Task: estimate the PBEsol result for Va_Sr^{0} in ZrSrO3 [C2/m, no. 12] (40-atom cell).
Answer: mean outward displacement of first-shell atoms from the defect site 0.206 Å and largest host-atom relaxation distance 0.604 Å

Q: What does PBEsol give for Zr3RuLiZn [I4/mmm]?
A: The E_f is -0.22 eV per atom.

Q: What does HSE06 give for the La2PTe(11-20) surface [R3m, no. 160] (12.7 Å film)?
A: The DOS near EF (about ±0.2 eV) is 0.376 states/eV per atom.

Task: estimate the HSE06 result for Fe_Co (next to 4 Ge and 4 Si) in Ni2Co2Ge3Si5 [Cm, no. 8] (25% Fe).
Answer: DOS near EF (about ±0.4 eV) 0.209 states/eV per atom

Task: estimate the HSE06 result for Cu_Cd in ZnCdGeO4 [Cmcm, no. 63] (1 in 4).
Answer: length of lattice vector a 6.006 Å, cell length b 9.079 Å, c 6.292 Å, average of the 6 shortest interatomic distances from the doping site 2.202 Å and change in cell volume per atom -2.663 %

Q: What does PBEsol give for Sn_Ge in PtZrGe [P63mc, no. 186] (1 in 12)?
A: The DOS near EF (about ±0.4 eV) is 0.261 states/eV per atom.

Q: What does HSE06 give for Bi2MgO4 [C2/m, no. 12]?
A: The calculated min. direct gap is 3.784 eV.

Q: What does HSE06 give for the Ti8Si(100) surface [I4/mmm, no. 139] (17.2 Å film)?
A: The WF is 3.69 eV.

Task: estimate the PBEsol result for a (010) slab of Al2ZnPt3Zr3 (about 12 Å thick ({10-10} on the underlying hexagonal axes)).
Answer: length of lattice vector a 3.583 Å, cell length b 7.130 Å, mean distance to the closest neighbouring atom 2.635 Å and z_max − z_min of the atomic positions 10.51 Å

Q: What does r2SCAN+D3(BJ)-ATM give for the AlB2-type VB2(10-11) surface [P6/mmm, no. 191] (11.7 Å film)?
A: The surface energy per unit area is 2.46 J/m^2.

Q: What does HSE06 give for Va_Al^{0} in Al2AuTi [P4/mmm, no. 123] (32-atom cell, from the pure elements) (remark: doubtful: it includes the strain energy of another functional's geometry)?
A: The E_form is 2.27 eV.

Task: estimate the r²SCAN result for the PdYGe2(010) surface [P21/m, no. 11] (8.5 Å film).
Answer: DOS near EF (about ±0.2 eV) 0.454 states/eV per atom

Task: estimate the HSE06 result for BiIn2IrO8 [Cmmm, no. 65] (remark: not the ground state; doubtful: the k-points may have missed a band edge, or a crossing of bands).
Answer: calculated energy separation between the highest filled and lowest empty states 1.413 eV

Task: estimate the PBEsol result for Ta_Nb in AlFeMnNb [F-43m, no. 216] (1 in 8).
Answer: substitutional energy -0.20 eV

Q: What does r2SCAN+rVV10 give for As substituting for S in Cu2CdGeS2Te2 [Fmm2] (1 in 8) (remark: doubtful: it includes the strain energy of another functional's geometry)?
A: The substitutional energy is 1.24 eV.

Task: estimate the AM05 result for AlHf4C2Se [P-6m2, no. 187].
Answer: DOS near EF (about ±0.4 eV) 0.249 states/eV per atom

Q: What does PET-OMAD-S (machine-learned potential) give for the GaInNAs(010) surface [Cm, no. 8] (9.2 Å film)?
A: The surface energy per unit area is 0.30 J/m^2.

Task: estimate the vdW-DF-cx result for Y4ScSe4 [I4/m].
Answer: DOS near EF (about ±0.2 eV) 0.734 states/eV per atom

Q: What does HSE06 give for the melilite-type Y2Be2SiO7(100) surface (3.6 Å film)?
A: The ionization potential (IP) is 7.09 eV.

Q: What does r²SCAN give for Si_Ge in orthorhombic perovskite ZnGeO3 (1 in 8)?
A: The substitutional energy is -2.79 eV.

Q: What does PET-OMAD-S (machine-learned potential) give for Zn2PdCaGe [Imm2, no. 44]?
A: The G_VRH is 22.44 GPa, the isotropic Young's modulus in the Voigt–Reuss–Hill (VRH) scheme is 61.48 GPa, the νH is 0.370, the polycrystalline longitudinal sound velocity is 4.107 km s⁻¹, the isotropic aggregate VS is 1.866 km s⁻¹ and the Debye temperature from elastic constants is 238.8 K.

Task: estimate the HISS result for CuAg3F8 [R-3m, no. 166].
Answer: calculated largest gap near EF 1.521 eV, calculated energy separation between the highest filled and lowest empty states 0.021 eV and largest on-site spin moment 1.315 Bohr magnetons

Task: estimate the LDA result for Sc2SiSe [R-3m, no. 166] (remark: doubtful: it includes the strain energy of another functional's geometry).
Answer: E_f -1.23 eV per atom

Task: estimate the DD-RSH-CAM result for Va_As^{0} in Zn4CsP2As [P4/mmm, no. 123] (32-atom cell) (remark: doubtful: a hybrid seldom loses a moment, so this one has probably kept a false state from its start).
Answer: calculated largest gap near EF 0.489 eV, calculated energy separation between the highest filled and lowest empty states 0.000 eV, total spin magnetic moment of the cell 0.000 Bohr magnetons and largest on-site spin moment 0.000 Bohr magnetons

Task: estimate the r2SCAN+rVV10 result for Au substituting for Cu in HgBa2CuO4 [P4/mmm] (1 in 4).
Answer: DOS near EF (about ±0.4 eV) 0.118 states/eV per atom

Q: What does SevenNet-l3i5 (machine-learned potential) give for the Ni2CoVSi5(010) surface [Imm2, no. 44] (7.6 Å film)?
A: The surface energy per unit area is 1.57 J/m^2.

Task: estimate the PBEsol result for Va_Ti^{0} (3-fold site) in PtTi3C2 [P63/mmc, no. 194] (48-atom cell, from the pure elements).
Answer: E_form 5.07 eV

Task: estimate the LDA result for the AlIr2TiY(100) surface [I-4m2, no. 119] (4.0 Å film) (remark: doubtful).
Answer: DOS near EF (about ±0.2 eV) 0.775 states/eV per atom

Q: What does PBEsol give for a neutral Fe vacancy in FeZrF6 [Fm-3m] (32-atom cell, from the pure elements)?
A: The E_form is 1.64 eV.

Task: estimate the r2SCAN+SOC result for Pd_Te in β-TeO3 (1 in 8).
Answer: total spin magnetic moment of the cell 1.984 Bohr magnetons, largest on-site spin moment 0.351 Bohr magnetons and magnitude of the largest atomic orbital magnetic moment 0.101 Bohr magnetons

Task: estimate the PBEsol+DMFT result for Be_Ge in L12 Fe3Ge (1 in 8).
Answer: maximum PM-phase persistent d-shell moment 1.546 Bohr magnetons and maximum equal-time d-shell moment 2.194 Bohr magnetons

Q: What does r²SCAN give for Zn_Sn^{0} (4-fold site) in Sn2Zn2Ca [P4/nmm, no. 129] (30-atom cell)?
A: The DOS near EF (about ±0.4 eV) is 0.230 states/eV per atom.